At the vdW-DF-cx level, tetragonal Y3LaO4I4 (I4mm, tetragonal) shows an excess enthalpy over a mechanical mixture of P4/nmm LaOI and P4/nmm YOI of 13.60 meV/atom.